formula; symmetry; functional; result
tetragonal ScTiGa; #129; DFT-r2SCAN; "EFG tensor eigenvalue Vzz for Sc -1.68 ×10²¹ V/m²; asymmetry parameter η of the Sc EFG tensor 0.00; magnitude of CQ(Sc) 8.95 MHz; max. NQR freq. (Sc) 1.92 MHz; EFG tensor eigenvalue Vzz for Ti -2.00 ×10²¹ V/m²; asymmetry parameter η of the Ti EFG tensor 0.00"
tetragonal Ag2CuSiS4; #82; DFT-r2SCAN; g(EF) 0.65 per eV per atom
NbPdPtAl; P4mm; DFT-r2SCAN; "ħω_p (intraband, unscreened) 5.70 eV; lowest of the three principal unscreened plasma energies 4.75 eV; lowest plasmon energy 16.91 eV; plasmonic figure of merit −ε′/ε″ at 633 nm 0.26; solar-weighted absorptance of an optically thick sample 40 %; luminous transmittance T_lum for a 10 nm thin film 31 %"
tetragonal Li2BeBr4; #121; r²SCAN+rVV10; conduction-band effective mass 0.39 m0